Computed values

Si(100)-(2×1):F with one F on each dimer atom, etch step F2(g) → F (on a further Si and a further Si) + F (on a further Si), with the surface's Si-Si parted (the first reaction of F2 near the Si-Si back bond of (*Si)SiF3; once the site has reacted with 2 F2; Ge in place of one of the site's Si neighbours), 1.18 nm² surface cell
functional: HSE06-D3(BJ)//r2SCAN+rVV10
remark: r2SCAN+rVV10 missed its lab check on barriers; a ligand bridges two atoms, which the equation doesn't show; another bond may react more easily; the saddle may be that of another motion
reverse barrier: 5.55 eV

otherwise clean Ge(001)-2×1, with one C atom as the first atom's partner in its dimer, reaction Cl* + H* → HCl(g) (recombinative desorption) at neighbouring atoms of two dimers in one row (Ge-Cl and Ge-H), 2.56 nm² cell
functional: rev-vdW-DF2//r2SCAN+rVV10
remark: r2SCAN+rVV10 missed its lab check on barriers
backward barrier from the adsorbed products: 0.21 eV